We ran HSE06 (partly with r2SCAN force constants) + T-matrix and Boltzmann transport on a Mn dopant on an Al site (Mn_Al) in aluminum nitride (charge +2, 2 unpaired electrons, no free-carrier scattering, 1e20 defects/cm³, 300 K, relaxation-time approximation) (remark: the same calculation in r2SCAN missed its lab check on dopants that give free carriers; the defect's scattering is probably a little low; leaves out scattering by the defect's spin or reorientation) and found that its phonon frequency at 50% thermal conductivity accumulation is 3.5 THz and its phonon MFP at 50% thermal conductivity accumulation is 580 nm.

When the reaction AlH(hfac)* → AlH* + hfac* on Al-terminated θ-CuAl2(001) (hfac: hexafluoroacetylacetonate) is calculated with optB88-vdW//rev-vdW-DF2 (remark: the same calculation in rev-vdW-DF2 missed its lab check; the barrier may be too low, as DFT didn't follow the whole path; DFT didn't follow the whole path), the forward activation barrier from the adsorbed reactant is 1.35 eV.

We ran r2SCAN+rVV10 on the reaction [C7H5O]* + HfCp(NMe2)3 → NMe2* + [C7H5O]Hf(C5H5)(NMe2)2* (HfCp(NMe2)3 = (cyclopentadienyl)tris(dimethylamido)hafnium) at a full inhibitor layer of benzaldehyde (bound by benzaldehyde → C7H5O* + ½ H2; 2.5 per nm²), less one molecule per cell, on clean Ru(0001) (1.57 nm² cell) (remark: not checked against measurements) and found that its reaction energy to the adsorbed products, relative to the separated reactants is -1.42 eV.

We ran ωB97M-V//ωB97X-D3(BJ) on the reaction IrF(CO)3(g) + e⁻ → Ir(CO)3(g) + F⁻(g) (remark: not checked against measurements) and found that its thermochemical threshold E_th(0 K) is 1.39 eV.